Computed values

formula	system	functional	remark	result
Mo(N(CH3)2)3(NH3) adsorbed on Mo/N-terminated β-Mo2N(001)	-	RPBE//rev-vdW-DF2	the same calculation in rev-vdW-DF2 missed its lab check	reaction energy to form it from solid molybdenum and gaseous CH₄, NH₃ and H₂ 7.40 eV
CCHCCHO adsorbed on the Ru(101̄5) surface	-	rev-vdW-DF2	this method missed its lab check	formation energy taking CH₄(g), H₂O(g) and H₂(g) as reference states 3.60 eV
cyclo-CCCHCHCH adsorption structure on CoSi(100) with Co/Si surface termination	-	RPBE//rev-vdW-DF2	the same calculation in rev-vdW-DF2 missed its lab check	ΔE_form (ref. CH₄(g) and H₂(g)) 7.82 eV
Si-terminated MoSi₂(101̄1) slab (hexagonal bulk structure) with CCHCHCHC adsorbed	-	r2SCAN+rVV10//rev-vdW-DF2	the same calculation in rev-vdW-DF2 missed its lab check	ΔE_form (ref. CH₄(g) and H₂(g)) 6.42 eV
H* on Rh(111) at an acac* precoverage of 2.5 nm⁻²	1.57 nm² cell, acac: acetylacetonate	optB88-vdW//rev-vdW-DF2	the same calculation in rev-vdW-DF2 missed its lab check on clean surfaces	H₂(g)-referenced formation energy -0.20 eV
P2 adsorbed on the Al/Co-terminated CoAl(110) surface	-	r2SCAN+rVV10//rev-vdW-DF2	the same calculation in rev-vdW-DF2 missed its lab check; the slab's lower magnetic state isn't used	ΔE_form (ref. PH₃(g) and H₂(g)) -2.59 eV
Cl dopant at the O site of amorphous In-Ga-O with cation ratio In:Ga = 1:2	O site originally coordinated by three Ga at 1.86, 1.87 and 2.06 Å, Fermi level at the CBM, relative to ½Cl₂ and ½O₂	r2SCAN meta-GGA	a learned potential made the glass; not checked against measurements; one site in one model; includes a lasting rearrangement of the glass	E_f (q = +1) 1.22 eV
SiHN(CH₃)₂ adsorbed on the Mo(111) surface	-	rev-vdW-DF2	this method missed its lab check	E_f (vs. CH₄(g), NH₃(g), SiH₄(g), H₂(g)) -1.29 eV
substitutional fluorine impurity (F_O) in amorphous InGaZnO₄ prepared by melt quenching at 3 K/ps	fourfold-coordinated O site, originally 1.85 Å from Ga, 1.97 and 2.14 Å from two Zn, 2.21 Å from In, Fermi level at the bottom of the conduction band, ½F₂ and ½O₂ as references	DD-PBE0	a learned potential made the glass; not checked against measurements; one site in one model	E_f (q = +1) -0.30 eV
TiF₂ on the γ-TiAl(110) surface terminated by Al	-	optB88-vdW//rev-vdW-DF2	the same calculation in rev-vdW-DF2 missed its lab check	formation energy E_f with respect to solid titanium and gaseous HF and H₂ -4.16 eV
SiH₃ adsorbed on the Ir(111) surface	-	rev-vdW-DF2	this method missed its lab check; some starts fell apart, so it may be short-lived	ΔE_form (ref. SiH₄(g) and H₂(g)) -1.13 eV
substitutional N at the O site in a-InGaZnO with In:Ga:Zn = 1:2:1	O site originally coordinated by two Zn (1.87, 1.91 Å) and one In (1.99 Å), Fermi level at the CBM, referenced to ½N₂ and ½O₂	HSE06 hybrid DFT	a learned potential made the glass; not checked against measurements, and a related check on crystals missed; a single hole may be bound too weakly; one site in one model; includes a lasting rearrangement of the glass	E_f (q = 0) 4.26 eV